{"compound": "amorphous Al2O3 surface with an OH density of 7.2 nm⁻²", "system": "reaction O-H* + MoCl5 → O-MoCl4* + HCl at a full inhibitor layer of pivalic acid (bound by tBuCOOH + OH* → C5H9O2* + H2O; 3.6 per nm²), in-plane cell area 1.11 nm², pressure of the gas 10 Pa", "method": "transition-state theory on rev-vdW-DF2//r2SCAN+rVV10", "remark": "not checked against measurements; from a constrained structure, not a true saddle; one patch of a glass that a learned potential made; the slab has a lower form; with estimated vibrations", "log10(k/s⁻¹) from the adsorbed state at 400 °C": -23.7}
{"compound": "amorphous SiO2 surface with an OH density of 4.1 nm⁻²", "system": "reaction O-H* + Ti(NMe2)4 → O-Ti(NMe2)3* + HNMe2 (Ti(NMe2)4 = tetrakis(dimethylamido)titanium), in-plane cell area 1.45 nm², pressure of the gas 10 Pa", "method": "transition-state theory on HSE06-D3(BJ)//r2SCAN+rVV10", "remark": "r2SCAN+rVV10 missed its lab check on sticking probabilities; a higher saddle may lie on the way; an unconfirmed saddle; one patch of a glass that a learned potential made; the saddle may be that of another motion; the slab has a lower form; with estimated vibrations", "log10(k/s⁻¹) from the adsorbed state at 250 °C": 9.9, "common logarithm of the rate coefficient for the reverse process (per second) at 250 °C": 10.8, "log10 γ (γ = reaction probability per collision) at 250 °C": 0.0}
{"compound": "hydroxylated monoclinic ZrO2(-111) with 4.5 bridging OH nm⁻²", "system": "reaction O-H* + Ru(tmm)(CO)3 → O-Ru(CO)3(tmm·H)* (Ru(tmm)(CO)3 = tricarbonyl(trimethylenemethane)ruthenium) at a full inhibitor layer of butylphosphonic acid (bound by BuPO3H2 + OH* → PC4H10O3* + H2O; 4.5 per nm²), in-plane cell area 1.33 nm², pressure of the gas 10 Pa", "method": "transition-state theory on HSE06-D3(BJ)//r2SCAN+rVV10", "remark": "not checked against measurements; a structure isn't fully relaxed; from a constrained structure, not a true saddle; other bonds change too; the reference layer relaxed to a lower form; with estimated vibrations", "log10(k/s⁻¹) from the adsorbed state at 250 °C": -56.6}
{"compound": "amorphous Si3N4 with 4.3 NH2 and 4.3 NH per nm², carrying the product of N-H* + RuCp2 → N-Ru(C5H5)* + CpH", "system": "reaction Ru(C5H5)* + H2 → RuH* + CpH, in-plane cell area 1.16 nm², pressure of the gas 10 Pa", "method": "transition-state theory on HSE06-D3(BJ)//r2SCAN+rVV10", "remark": "not checked against measurements; from a constrained structure, not a true saddle; its edge-sharing tetrahedra may be unusually reactive; one patch of a glass that a learned potential made; the reference surface relaxed to a lower form; the slab has a lower form; the surface rearranged as it relaxed; with estimated vibrations", "log10(k/s⁻¹) from the adsorbed state at 250 °C": 5.1}
{"compound": "pristine (100) surface of TiN", "system": "reaction Ru(dmbd)(CO)3 → Ru(dmbd)(CO)2* + CO* (Ru(dmbd)(CO)3 = tricarbonyl(2,3-dimethylbutadiene)ruthenium), in-plane cell area 1.16 nm², pressure of the gas 10 Pa", "method": "transition-state theory on optB88-vdW//r2SCAN+rVV10", "remark": "r2SCAN+rVV10 missed its lab check on sticking probabilities; with estimated vibrations", "log10(k/s⁻¹) from the adsorbed state at 250 °C": 7.3}
{"compound": "clean Cu(111) surface", "system": "reaction HfCp(NMe2)3 → Hf(C5H5)(NMe2)2* + NMe2* (HfCp(NMe2)3 = (cyclopentadienyl)tris(dimethylamido)hafnium) at a full inhibitor layer of 1,3-dimethylimidazol-2-ylidene (bound by IMe → C5H7N2* + ½ H2; 3.4 per nm²), less one molecule per cell,, in-plane cell area 1.48 nm², pressure of the gas 10 Pa", "method": "transition-state theory on optB88-vdW//r2SCAN+rVV10", "remark": "not checked against measurements; the inhibitors move aside, over an unknown barrier; with estimated vibrations", "log10(k/s⁻¹) from the adsorbed state at 250 °C": -18.6}
{"compound": "clean Mo(110) surface", "system": "reaction AlEt3 → C6H14Al* + H* (by C-H scission; AlEt3 = triethylaluminium) at a full inhibitor layer of aniline (bound by aniline → C6H6N* + ½ H2; 2.6 per nm²), in-plane cell area 1.54 nm², pressure of the gas 10 Pa", "method": "transition-state theory on optB88-vdW//r2SCAN+rVV10", "remark": "not checked against measurements; with estimated vibrations", "log10(k/s⁻¹) from the adsorbed state at 250 °C": -7.3}
{"compound": "amorphous HfO2 surface with an OH density of 6.7 nm⁻²", "system": "reaction APTES → Si(OEt)2(C3H8N)* + OEt* (with further changes of bonds; APTES = (3-aminopropyl)triethoxysilane), in-plane cell area 1.19 nm², pressure of the gas 10 Pa", "method": "transition-state theory on rev-vdW-DF2//r2SCAN+rVV10", "remark": "this method missed its lab check on sticking probabilities; a lower path may exist; one patch of a glass that a learned potential made", "log10(k/s⁻¹) from the adsorbed state at 250 °C": 2.3}